Formula  Case  Theory  Remark  ¹⁷O NMR quadrupolar coupling parameter C_Q [MHz]
amorphous InGaZnO4  O atom (bonded to 1 In, 1 Ga and 1 Zn at 1.82 to 2.12 Å), defect-free, quenched sample 8  HSE06 on r2SCAN geometries  such values missed their lab check; a learned potential made the glass  4.76